DFT results

Crystal, Symmetry, System, Method, Total energy minus that of the R3 configuration in which 100% of pairs are unlike [meV per atom]
KScBi2O6, #146, "R3-ordered, unlike-pair fraction 50%", HSE06, -6.353
Mg2YAsO6, #146, "R3-ordered, unlike-pair fraction 54%", HSE06, -31.44